{"formula": "CaAgSbO4", "sg": "I-4", "xc": "PBEsol", "hole mass (harmonic mean over directions) [m_e]": 5.641, "shear modulus (Hill average) [GPa]": 3.62, "Young's modulus (Hill average) [GPa]": 10.53, "elastic constant C11 [GPa]": 57.76, "elastic constant C12 [GPa]": 46.80}
{"formula": "ordered MgS0.2Te0.8", "sg": "I-4m2, no. 119", "xc": "PBEsol", "hole mass (harmonic mean over directions) [m_e]": 0.456, "shear modulus (Hill average) [GPa]": 12.21, "Young's modulus (Hill average) [GPa]": 33.21, "elastic constant C11 [GPa]": 61.68, "elastic constant C12 [GPa]": 26.53}
{"formula": "Sr4GeS5", "sg": "I4/mmm, no. 139", "xc": "WC", "hole mass (harmonic mean over directions) [m_e]": 0.250}
{"formula": "MgZn2Cl6", "sg": "C2/m, no. 12", "xc": "HSE06+D3(BJ)", "remark": "doubtful", "hole mass (harmonic mean over directions) [m_e]": 1.381}